Computed values

Calculations on Mg2CdZn2Se5 (space group I-4m2) with WC (remark: without LO-TO splitting) yield an ω_max(Γ) of 340 cm-1.